Computed values

r2SCAN molecular dynamics predicts that a recoiling Si atom in Si3N4 (β-Si3N4 structure, bonded to 4 N, 182-atom cell at 0 K, kicked about 3° off [11-20], 25° from pointing at a bonded neighbour, on a line that passes 0.7 Å from the N atom 1.6 Å ahead, one trajectory after a recoil of 39.1 eV) has an instantaneous KE of the primary recoil (t = 3.43 fs) of 30.78 eV, an instantaneous KE of the primary recoil (t = 4.84 fs) of 22.81 eV, an instantaneous KE of the primary recoil (t = 7.18 fs) of 14.62 eV, an instantaneous KE of the primary recoil (t = 11.37 fs) of 10.73 eV, an instantaneous KE of the primary recoil (t = 16.87 fs) of 7.40 eV and an instantaneous KE of the primary recoil (t = 24.65 fs) of 3.45 eV.

r2SCAN molecular dynamics gives a recoiling Ge atom in ordered Si0.5Ge0.5 in F-43m (single 22.6 eV recoil along [-0.2 -1 -0.57] in a 144-atom cell at 0 K, 4-fold Si coordination, launched 29° from the vector to a bonded neighbour, initial line of flight passing 1.2 Å from the Si atom 2.1 Å ahead) an instantaneous KE of the primary recoil (t = 5.69 fs) of 21.16 eV, an instantaneous KE of the primary recoil (t = 8.73 fs) of 19.05 eV, an instantaneous KE of the primary recoil (t = 11.95 fs) of 16.12 eV, an instantaneous KE of the primary recoil (t = 17.38 fs) of 12.07 eV, an instantaneous KE of the primary recoil (t = 26.29 fs) of 9.57 eV and an instantaneous KE of the primary recoil (t = 40.17 fs) of 6.65 eV.

r2SCAN molecular dynamics predicts that a recoiling Mg atom in MgO in Fm-3m (single 81 eV recoil along [-1 -0.15 0.14] in a 184-atom cell at 0 K, 6-fold O coordination, launched 12° from the vector to a bonded neighbour, initial line of flight passing 0.4 Å from the O atom 2.0 Å ahead) has an instantaneous KE of the primary recoil (t = 3.11 fs) of 72.51 eV, an instantaneous KE of the primary recoil (t = 4.47 fs) of 53.68 eV, an instantaneous KE of the primary recoil (t = 7.07 fs) of 19.77 eV, an instantaneous KE of the primary recoil (t = 10.05 fs) of 14.49 eV, an instantaneous KE of the primary recoil (t = 15.16 fs) of 9.69 eV and an instantaneous KE of the primary recoil (t = 22.86 fs) of 2.08 eV.

r2SCAN molecular dynamics predicts that a recoiling Si atom in Si in Fd-3m (single 27.1 eV recoil along [-0.04 -0.73 1] in a 144-atom cell at 0 K, 4-fold Si coordination, launched 35° from the vector to a bonded neighbour, initial line of flight passing 0.6 Å from the Si atom 3.8 Å ahead) has an instantaneous KE of the primary recoil (t = 3.32 fs) of 25.61 eV, an instantaneous KE of the primary recoil (t = 5.03 fs) of 23.63 eV, an instantaneous KE of the primary recoil (t = 7.76 fs) of 19.51 eV, an instantaneous KE of the primary recoil (t = 10.77 fs) of 16.53 eV, an instantaneous KE of the primary recoil (t = 16.13 fs) of 15.33 eV and an instantaneous KE of the primary recoil (t = 24.42 fs) of 10.09 eV.

r2SCAN molecular dynamics gives a recoiling O atom in Al2O3 (corundum structure, bonded to 4 Al, 190-atom cell at 0 K, kicked along [-0.57 1 -0.43 -0.25], 48° from pointing at a bonded neighbour, on a line that passes 1.1 Å from the O atom 4.5 Å ahead, one trajectory after a recoil of 32.6 eV) an instantaneous KE of the primary recoil (t = 2.84 fs) of 29.64 eV, an instantaneous KE of the primary recoil (t = 3.99 fs) of 27.04 eV, an instantaneous KE of the primary recoil (t = 5.77 fs) of 22.16 eV, an instantaneous KE of the primary recoil (t = 8.39 fs) of 15.42 eV, an instantaneous KE of the primary recoil (t = 12.33 fs) of 11.25 eV and an instantaneous KE of the primary recoil (t = 19.06 fs) of 9.02 eV.

r2SCAN molecular dynamics predicts that a recoiling Si atom in SiC in P63mc (4H polytype, on one of the polytype's inequivalent sites, bonded to 4 C, 192-atom cell at 0 K, kicked about 3° off the line of one of its bonds, towards that neighbour, 3° from pointing at a bonded neighbour, 109° from the c axis, on a line that passes 0.1 Å from the C atom 1.9 Å ahead, one trajectory after a recoil of 22.6 eV) has an instantaneous KE of the primary recoil (t = 37.84 fs) of 0.36 eV, an instantaneous KE of the primary recoil (t = 55.08 fs) of 1.04 eV, an instantaneous KE of the primary recoil (t = 83.94 fs) of 0.35 eV, an instantaneous KE of the primary recoil (t = 124.76 fs) of 0.19 eV, an instantaneous KE of the primary recoil (t = 186.19 fs) of 0.06 eV and an instantaneous KE of the primary recoil (t = 276.23 fs) of 0.07 eV.

r2SCAN molecular dynamics predicts that a recoiling O atom in SiO2 (alpha-quartz lattice, 180-atom simulation box at 0 K, single 17.2 eV recoil event along [1 -0.75 -0.25 0.2] from a site 2-fold coordinated by Si, 66° off head-on with a bonded neighbor, O atom 3.0 Å along and 1.4 Å off the launch line) (remark: may be off, as a trajectory didn't conserve energy well) has an instantaneous KE of the primary recoil (t = 3.14 fs) of 16.30 eV, an instantaneous KE of the primary recoil (t = 3.95 fs) of 15.89 eV, an instantaneous KE of the primary recoil (t = 5.58 fs) of 14.95 eV, an instantaneous KE of the primary recoil (t = 8.15 fs) of 12.98 eV, an instantaneous KE of the primary recoil (t = 13.05 fs) of 7.92 eV and an instantaneous KE of the primary recoil (t = 19.73 fs) of 3.86 eV.

r2SCAN molecular dynamics gives a recoiling As atom in GaAs in F-43m (4-fold coordinated by Ga, 144 atoms in the cell, 0 K, knock-on direction ≈3° from [111] and 68° from an outward bond vector, Ga atom 4.2 Å ahead and 2.1 Å off that line, one run with recoil energy 11.9 eV) an instantaneous KE of the primary recoil (t = 680.11 fs) of 0.00 eV.

r2SCAN molecular dynamics predicts that a recoiling N atom in AlN in P6_3mc (hexagonal wurtzite lattice, struck atom bound to 4 aluminum atoms, cell of 192 atoms at 0 K, a single 22.6 eV recoil in the [0.45 -1 0.55 0.56] direction, 32° from heading straight for a bonded atom, initial line of flight missing the aluminum atom 1.6 Å ahead by 1.0 Å) has an instantaneous KE of the primary recoil (t = 293.5 fs) of 0.03 eV.

r2SCAN molecular dynamics predicts that a recoiling O atom in HfO2 (monoclinic baddeleyite structure, axes a < b < c, β = 99°, bonded to 4 Hf, 192-atom cell at 0 K, kicked along [0.17 -1 0.28], 30° from pointing at a bonded neighbour, on a line that passes 1.1 Å from the Hf atom 1.9 Å ahead, one trajectory after a recoil of 35.7 eV) has an instantaneous KE of the primary recoil (t = 27.34 fs) of 0.14 eV, an instantaneous KE of the primary recoil (t = 41.64 fs) of 2.06 eV, an instantaneous KE of the primary recoil (t = 61.53 fs) of 1.19 eV, an instantaneous KE of the primary recoil (t = 93.53 fs) of 0.37 eV, an instantaneous KE of the primary recoil (t = 139.62 fs) of 0.62 eV and an instantaneous KE of the primary recoil (t = 208.91 fs) of 0.16 eV.